Computed values

Q: What does HSE06 on r2SCAN geometries give for an O atom (bonded to 2 In and 1 Ga; 3.79 Å from the defect) at interstitial H (charge -1; as a hydroxyl; nearest metals Zn at 2.6 Å, In at 2.7 Å, In at 2.7 Å, In at 2.7 Å and In at 2.9 Å) in a-InGaZnO4 obtained at a quenching rate of 270 K ps⁻¹ (remark: such values missed their lab check; a learned potential made the glass; it may ionize in a larger cell; metals trap two of the electrons, and in HSE06 such forms are almost never as stable as charge +1)?
A: The oxygen-17 quadrupolar coupling C_Q is 4.81 MHz.